{"compound": "GeP4Si2", "space_group": "No. 74", "method": "optB86b-vdW", "remark": "doubtful: it includes the strain energy of another functional's geometry", "energy of mixing from Ge3P4 and Si3P4 in the Fd-3m structure [meV/atom]": 23.01}